gas-phase reaction CH3CH(CH3)OH → CH3CHCH2 + H2O
functional: r2SCAN+rVV10//PBE0-D3(BJ)
remark: not checked against measurements
enthalpy change for the reaction at 298 K: 64.6 kJ/mol

gas-phase reaction Cd(NMe2)2 → CdH(NMe2) + MeN=CH2
functional: CCSD(T)//PBE0-D3(BJ)
remark: not checked against measurements
ΔH(298 K) of reaction: 60.6 kJ/mol

gas-phase ligand exchange Nb((CH3)3CN)(N(CH3)2)3 + BH3 → NbH((CH3)3CN)(N(CH3)2)2 + BH2N(CH3)2
functional: PBE0-D3(BJ)//ωB97X-D3(BJ)
remark: not checked against measurements
molar reaction enthalpy Δ_rH at T = 298 K: -82.7 kJ/mol

gas-phase silylation Ru(CH3)Cp(CO)2 + SiH4 → Ru(SiH3)(CH3)(CO)2 + CpH
functional: r2SCAN-D4//ωB97X-D3(BJ)
remark: not checked against measurements
molar reaction enthalpy Δ_rH at T = 298 K: 170.2 kJ/mol

the gas-phase reaction SiCl3(NHiPr) → SiHCl3 + HN=CMe2
functional: r2SCAN-D4//PBE0-D3(BJ)
remark: not checked against measurements
ΔH(298 K) of reaction: 155.5 kJ/mol

gas-phase ligand exchange Al(CH3CH(CH3)O)(CH3)2 + AlH3 → AlH(CH3CH(CH3)O)(CH3) + AlH2(CH3)
functional: ωB97M-V//ωB97X-D3(BJ)
remark: not checked against measurements
molar reaction enthalpy Δ_rH at T = 298 K: 0.3 kJ/mol
ΔG_r at 1 bar and 100 °C: -3.4 kJ/mol
ΔG_r at 1 bar and 200 °C: -4.4 kJ/mol
ΔG_r at 1 bar and 300 °C: -5.5 kJ/mol
ΔG_r at 1 bar and 400 °C: -6.5 kJ/mol

gas-phase reaction Ti(NEtMe)4 + H2O → Ti(NEtMe)3(OH) + HNEtMe
functional: PBE0-D3(BJ)
remark: not checked against measurements
ΔH(298 K) of reaction: -49.0 kJ/mol
ΔS(298 K, 1 bar) for the reaction: 40 J/(mol K)

the gas-phase reaction HfCpCl3 + SiH(OSiH3)3 → Hf(Si(OSiH3)3)CpCl2 + HCl, second reactant: a molecular model of a hydride; surface modeled: silica
functional: r2SCAN-D4//ωB97X-D3(BJ)
remark: not checked against measurements
molar reaction enthalpy Δ_rH at T = 298 K: 198.3 kJ/mol

homogeneous gas reaction in which MoCl₄ oxidatively adds H₂O to afford MoH(OH)Cl₄
functional: r2SCAN-D4//ωB97X-D3(BJ)
remark: the same calculation in ωB97M-V missed its lab check on transition metals' reaction enthalpies
molar reaction enthalpy Δ_rH at T = 298 K: 71.1 kJ/mol

gas-phase reaction SiH3OH → SiHOH + H2
functional: r2SCAN-D4//PBE0-D3(BJ)
remark: not checked against measurements
enthalpy change for the reaction at 298 K: 198.1 kJ/mol

gas-phase reaction Al(N(CH3)2)2(hfac) → Al(N(CH3)2)(hfac) + N(CH3)2, hfac: hexafluoroacetylacetonate
functional: ωB97M(2)//PBE0-D3(BJ)
remark: not checked against measurements
enthalpy change for the reaction at 298 K: 297.7 kJ/mol

the gas-phase ligand exchange WF6 + Al(CH3)2Cl → WClF5 + Al(CH3)2F
functional: CCSD(T)//ωB97X-D3(BJ)
remark: not checked against measurements
molar reaction enthalpy Δ_rH at T = 298 K: 12.2 kJ/mol